Calculations on substitutional In on the Ga site at a perfect screw dislocation in gallium monophosphide (space group F-43m, #216) (Burgers vector 1/2⟨110⟩, line along ⟨110⟩, core structure: glide set, reconstructed with a double period, one defect per 15.4 Å of line) with HSE06 on r²SCAN geometries (remark: not checked against measurements) yield a stable q (core site, E$_{F}$ − E$_{V}$ = E$_{g}$/2) of 0.00 e, a most stable charge state in the bulk with the Fermi level at mid-gap of 0.00 e, a (+2/0) transition level above the bulk valence band maximum for the defect at the dislocation core of 0.44 eV and a (0/-1) transition level above the bulk valence band maximum for the defect at the dislocation core of 1.67 eV.